DFT results

HSE06@PBE gives Ge substituting for In in CsRbLiInCl6 in F-43m (1 in 4) a calculated HOMO-LUMO gap of 0.803 eV and a maximum spin magnetic moment on a single atom of 0.200 Bohr magnetons.
PW91 predicts that Pt2Si3(0001) in P6_3/mmc (film thickness 12.0 Å) (remark: doubtful: it includes the strain energy of another functional's geometry) has a surface energy γ of 1.08 J/m^2.
DFT-PBE predicts that MoGeC2(11-20) in P3m1 (film thickness 8.0 Å) (remark: doubtful: it includes the strain energy of another functional's geometry) has a surface energy γ of 1.82 J/m^2.
MACE-MPA-0 (machine-learned potential) gives a neutral Ge monovacancy (V_Ge) (site 1 of 2) in ordered Sn0.25Ge0.75O2 in Cmmm (24-atom simulation cell, with respect to the elemental phases) a formation enthalpy of 10.29 eV.
PBE0@PBE gives a two-dimensional crystal of GaInAl4Se6 (remark: doubtful) an ionization energy of 6.61 eV.
Measurements on GeO2 (P42/mnm) find a band gap of 4.6 eV (rutile). HSE06@PBE predicts that rutile GeO2 in P4_2/mnm has a calculated VBM–CBM gap of 2.96 eV.
DFT-PBEsol predicts that Al4Ga2As2PSb3 in Pm has a calculated largest spacing between adjacent energy levels near the Fermi level of 0.309 eV and a calculated HOMO-LUMO gap of 0.309 eV.
DFT-PBEsol gives ordered Sb2Se1.5Te1.5 in P-1 a cell length a of 4.144 Å, a b-axis length of 7.182 Å and a c-axis lattice parameter of 10.00 Å.
SevenNet-l3i5 (machine-learned potential) predicts that an Ag dopant on a Zn site (Ag_Zn) (site 5 of 5) in ordered Mg0.375Zn0.625O in P3m1 (sublattice concentration 1/15) has a substitutional energy of 3.59 eV.
DFT-PBEsol predicts that ordered Ge0.5Si0.5O2(0 0 1) in P2_1/c (film thickness 4.7 Å) has an ionization energy of 8.25 eV.
TPSS gives LiNaCs2SiO4 in P1 (remark: doubtful: it includes the strain energy of another functional's geometry) an E_mix (ref. Cs2Li2SiO4 and Cs2Na2SiO4, both P-1) of 18.15 meV/atom.
DFT-PBE predicts that a neutral Hf monovacancy (V_Hf) (site 1 of 2) in TiHf2GeO8 in Cm (calculated in a cell of 36 atoms) has an avg. 1NN radial relaxation around the defect (+ outward, − inward) of 0.205 Å and a greatest distance moved by any host atom of 0.671 Å.
HSE06@PBE gives a two-dimensional crystal of ordered SnSe0.5Te0.5 in P2_1/m (2 monolayers) an ionization energy of 4.54 eV.
DFT-PBE predicts that P substituting for Te in wurtzite MgTe in P63mc (under -0.75% of biaxial strain in the (0001) plane, 12.5% P) has a cell length a of 4.572 Å, a c-axis lattice parameter of 7.359 Å, a mean distance between the dopant and its 4 nearest neighbours of 2.531 Å and a per-atom volume change ΔV/V_0 of -2.483 %.
DFT-PBE gives hexagonal Laves phase VBe2(10-10) (film thickness 7.5 Å) a D(E) averaged from about 0.2 eV below to about 0.2 eV above E_F of 0.641 states/eV per atom.
DFT-PBEsol predicts that BAlAs2 in P3m1 has a cell length a of 3.660 Å, a c-axis lattice parameter of 6.245 Å, a ρ_calc of 4.301 g/cc, a mean nearest-neighbor separation of 2.183 Å and a B–neighbour distance averaged over the 4 closest atoms of 2.180 Å.